Computed values

C16H19NO (space group P-1) | r2SCAN+rVV10 shifted to the HSE06 gap | long-wavelength refractive index 1.77 | ε$_{inf}$ 3.15 | optical constant n at 589 nm 1.84 | Δn(λ → ∞) 0.328 | birefringence at a wavelength of 589 nm 0.430 | Abbe number V$_d$ 13
Nb1 O5 Rb1 Ti1 (space group Pnma) | r²SCAN | m$_h$* (∥ b) 2.9 m₀ | hole effective mass along the a axis 10 m₀
Au1 C1 Hf3 N1 (space group P-3m1) | r²SCAN | real part of the dielectric function at 633 nm -5.0 | imaginary part of the dielectric constant at a wavelength of 633 nm 16
Ba3 O6 Pb1 Rh1 (space group R-3c) | HSE06 | calculated bandgap 0.0 eV
Ca2 Ga1 Ir2 Zn3 (space group Cm) | r²SCAN | g(E$_F$) 0.36 per eV per atom
CaPtAuAl2 (space group I4mm) | r²SCAN | calculated E$_{gap}$ with SO coupling 0.00 eV
Hf2ZrP (space group Cmcm) | r²SCAN | bulk resistivity times mean free path along the axis where the product is largest 32.9 ×10⁻¹⁶ Ω m²
Ir1 Ni2 O6 Zn1 (space group R3), 193Ir Mössbauer effect | r²SCAN | Ir isomer shift δ (vs. Ir metal) 0.27 mm/s